At the r²SCAN+rVV10 level, a Ta atom (in F4Ta; bonded to 4 F, and to 2 Si of the surface) of reacted TaF5 (split into F4Ta (on Si and Ti) and F (on Ti)) on clean (001)-oriented C54 TiSi2 surface (adsorbate coverage of 0.64 per nm²) (remark: the thin slab distorts; the surface is metastable, as it has a lower form; other products may be lower) shows a shortest Ta–F bond length of 1.88 Å, a longest Ta–F bond length of 2.06 Å, a minimum Ta–Si bond distance to the substrate of 2.56 Å, a max. Ta-Si bond length (adsorbate-substrate) of 2.57 Å and a height along the surface normal, measured from the adsorbate-free slab's topmost heavy atom of 2.0 Å.